compound & space group & system & observed & theory & remark & surface energy [J/m²] \\
\hline
ZrVP & Pnma & (001) surface, 11.7 Å film & - & LDA & doubtful: it includes the strain energy of another functional's geometry & 2.78 \\
rock-salt TiN(110) surface & - & 10.4 Å thick film & - & PBEsol & - & 3.01 \\
CoCu$_2$Ti(110) surface & P4mm, #99 & 6.4 Å thick film & - & r2SCAN & doubtful: it includes the strain energy of another functional's geometry & 1.74 \\
Mn$_3$Ir(0001) surface & P6$_3$/mmc, #194 & 8.0 Å thick film & - & PET-OMAD-S (machine-learned potential) & - & 2.79 \\
3R-YCuO$_2$(11-20) surface & - & 5.3 Å thick film & - & PBE+U & doubtful: it includes the strain energy of another functional's geometry & 1.06 \\
GaAl$_2$Sb$_3$(11-20) surface & P3m1, #156 & 8.7 Å thick film & - & r2SCAN & doubtful: it includes the strain energy of another functional's geometry & 0.61 \\
LiAuO & I4/mmm & (100) surface, 13.8 Å film & - & PBE+D3(BJ)+SOC & doubtful: it includes the strain energy of another functional's geometry & 1.94 \\
Mo$_5$As$_4$(110) surface & I4/m, #87 & 13.5 Å thick film & - & PBEsol & - & 1.18 \\
rock-salt TiC(110) surface & - & 19.9 Å thick film & TiC (Fm-3m): mean surface energy 1.19 J/m² (polycrystal) & MEAM (force field) & - & 3.78 \\
Na$_2$PtC$_2$(11-20) surface & P-3m1, #164 & 6.8 Å thick film & - & SCAN & doubtful: it includes the strain energy of another functional's geometry & 0.53 \\
ordered W$_{0.4}$Mo$_{0.6}$(100) surface & C2/m, #12 & 7.0 Å thick film & - & PBE & doubtful: it includes the strain energy of another functional's geometry & 3.27 \\
MgCdZn2O4 & Amm2 & (110) surface, 7.7 Å film & - & PBE & - & 1.04 \\
SrCaTi2O6 & I-42m & (100) surface, 8.1 Å film & - & rigid-ion Morse (force field) & - & 1.56 \\
TiPtSi$_2$(100) surface & Pmn2$_1$, #31 & 4.0 Å thick film & - & PBEsol & - & 1.37 \\
InGaNAs(11-20) surface & P3m1, #156 & 7.6 Å thick film & - & PBE & - & 0.42 \\
Cu$_2$NiSn(010) surface & P2$_1$/m, #11 & 8.6 Å thick film & - & r2SCAN & doubtful: it includes the strain energy of another functional's geometry & 1.11 \\
hexagonal close-packed Y(10-10) surface & - & 9.3 Å thick film & - & rVV10 & doubtful: it includes the strain energy of another functional's geometry & 1.10 \\
Mo$_2$C(010) surface & Pbcn, #60 & 9.0 Å thick film & - & PET-MAD-S 1.6 (machine-learned potential) & - & 3.10 \\
ordered Sc$_{0.75}$Al$_{0.25}$N(11-20) surface & R-3m, #166 & 6.3 Å thick film & - & LDA & doubtful: it includes the strain energy of another functional's geometry & 2.90 \\
Na$_2$PbO$_2$(010) surface & P2$_1$2$_1$2$_1$, #19 & 6.8 Å thick film & - & r2SCAN & doubtful: it includes the strain energy of another functional's geometry & 1.00 \\
Sc$_2$In$_2$AlN$_5$(100) surface & C2/m, #12 & 9.1 Å thick film & - & PBE & doubtful: it includes the strain energy of another functional's geometry & 2.40 \\
SnGeO4 & Cmmm & (010) surface, 13.1 Å film & - & r2SCAN & doubtful: it includes the strain energy of another functional's geometry & 1.32 \\
ScBN$_2$(100) surface & C2/m, #12 & 10.1 Å thick film & - & PBE & - & 1.56 \\
LiAgF$_2$(110) surface & Pmn2$_1$, #31 & 8.5 Å thick film & - & PBEsol & doubtful: it includes the strain energy of another functional's geometry & 0.17 \\
ordered Hf$_{0.5}$Ti$_{0.5}$N(11-20) surface & P-6m2, #187 & 6.0 Å thick film & - & PET-MAD-S 1.6 (machine-learned potential) & - & 2.75 \\
RuNiAl3 & I4mm & (110) surface, 8.7 Å film & - & PET-OMat-S (machine-learned potential) & - & 1.61 \\
rock-salt LuBi(001) surface & Fm-3m, #225 & 9.2 Å thick film & - & PBEsol & - & 0.61 \\
RuAl2 & I4/mmm & (100) surface, 6.3 Å film & - & TPSS & doubtful: it includes the strain energy of another functional's geometry & 2.66 \\
AlCu & R-3m & (10-10) surface, 4.0 Å film & - & PET-MAD-S 1.6 (machine-learned potential) & - & 1.30 \\
C40 MoSi$_2$(11-20) surface & - & 8.4 Å thick film & - & PBE & doubtful: it includes the strain energy of another functional's geometry & 2.07 \\
fcc Ni(111) surface & - & 4.1 Å thick film & Ni (Fm-3m): mean surface energy 2.385 J/m² (high temperature, printed temperature unit doubtful) & PET-OMat-S (machine-learned potential) & - & 2.02 \\
LiTiO$_2$(001) surface & I4$_1$/amd, #141 & 4.2 Å thick film & - & r2SCAN & - & 1.00 \\